Task: estimate the r2SCAN+rVV10 result for triclinic C7H4O2ClF (P-1).
Answer: formation enthalpy -0.45 eV/atom